Formula & Space group & Case & Theory & Surface energy [J/m^2] \\
\hline
BaPt2Zn9 & I41/amd & (110) surface & r²SCAN & 0.9 \\